Computed values

At the DFT (r2SCAN) level, MnV₂O₆ in C222, #21 shows a mass per unit volume of 2.41 g/cc, an energy relative to competing phases of 57 meV per atom and a cohesive energy per atom of 5.70 eV/atom.
According to DFT (r2SCAN), Ag₂RuNbO₆ in R3̄, #148 has a mass per unit volume of 6.42 g/cc, an energy relative to competing phases of 8 meV per atom and a cohesive energy per atom of 4.99 eV/atom.
According to r2SCAN+U, CaNi(SeO₃)₂ in P2₁/c, #14 has a mass per unit volume of 4.65 g/cc.
According to DFT (PBE), tetragonal SrMoO₄ has a mass per unit volume of 4.52 g/cc, an energy relative to competing phases of -331 meV per atom and a cohesive energy per atom of 5.98 eV/atom. In experiments on it, the density is 4.662 g/cm³ (scheelite).
At the r2SCAN+rVV10 level, AlRuO₄ in I4₁md, #109 shows a mass per unit volume of 5.47 g/cc, an energy relative to competing phases of -11 meV per atom and a cohesive energy per atom of 5.68 eV/atom.
At the DFT (r2SCAN) level, Ca₃As₄ in Ibam, #72 shows a mass per unit volume of 4.04 g/cc, an energy relative to competing phases of 17 meV per atom and a cohesive energy per atom of 3.63 eV/atom.
At the r2SCAN+U level, WF4 in Fmmm shows a mass per unit volume of 6.66 g/cc and an energy relative to competing phases of 50 meV per atom.
At the DFT (r2SCAN) level, GdRuC₂ in Cmcm, #63 shows a mass per unit volume of 8.89 g/cc, a cohesive energy per atom of 6.66 eV/atom and a DOS at the Fermi level of 0.47 per eV per atom.
According to r2SCAN+rVV10, Li₂CaSiSe₄ in I4̄, #82 has a mass per unit volume of 3.22 g/cc, an energy relative to competing phases of 100 meV per atom and a cohesive energy per atom of 3.87 eV/atom.
According to DFT (r2SCAN), LuBiO2Cl2 in P4mm has a mass per unit volume of 7.74 g/cc, an energy relative to competing phases of 40 meV per atom and a cohesive energy per atom of 4.84 eV/atom.
At the DFT (r2SCAN) level, Co₃Se₂ in C2, #5 shows a mass per unit volume of 6.84 g/cc, a cohesive energy per atom of 3.83 eV/atom and a DOS at the Fermi level of 0.365 per eV per atom.
According to DFT (r2SCAN), Rh₄SbTe₇ in R3, #146 has a mass per unit volume of 8.68 g/cc, an energy relative to competing phases of 31 meV per atom, a cohesive energy per atom of 3.80 eV/atom and a DOS at the Fermi level of 0.64 per eV per atom.
At the HSEsol level, Li₂MgAs₂ in P4̄2₁m, #113 shows a mass per unit volume of 3.13 g/cc and an energy relative to competing phases of 174 meV per atom.
At the hybrid DFT (HSE06) level, KErO₂ in R3̄m, #166 shows a mass per unit volume of 6.33 g/cc and an energy relative to competing phases of -137 meV per atom. Measurements on it find a density of 6.25 g/cm³ (α-NaFeO2 type, X-ray density).
According to DFT (r2SCAN), Mn₂Ru in Pnma, #62 has a mass per unit volume of 8.45 g/cc, an energy relative to competing phases of 14 meV per atom, a cohesive energy per atom of 4.38 eV/atom and a DOS at the Fermi level of 0.48 per eV per atom.
At the DFT (r2SCAN) level, RbTiTaO5 in P21/m shows a mass per unit volume of 5.24 g/cc and a cohesive energy per atom of 6.49 eV/atom.